When Se$_{\mathrm{Cl}}$ in a sheet of CaZnAsCl (1 in 8) is calculated with HSE06 (remark: doubtful), the total spin magnetic moment of the cell is 0.000 μB and the largest local magnetic moment (spin contribution) is 0.000 μB. We ran HLE17 on W$_{\mathrm{Re}}$ (7-fold site) in ReI$_{3}$ (space group P2$_{1}$/m) (1 in 6) and found that its total spin magnetic moment of the cell is 1.003 μB and its largest local magnetic moment (spin contribution) is 0.656 μB.